Simulation summary

CdIn₄As₄S (R3m), biaxially strained by +0.5% in the (10-10) plane; LDA; cell volume per atom: 27 Å3/atom
HfSnO4 (Cmmm), +0.5% biaxial strain in the (001) plane; PET-OMat-S (machine-learned potential); cell volume per atom: 13 Å3/atom